Calculated properties

Crystal & Space group & Case & Functional & Specific surface energy [J m⁻²] \\
\hline
(101)-oriented AuCu4Y5 surface & P4/mmm & 10.2 Å thick film & MACE-MPA-0 (machine-learned potential) & 1.16 \\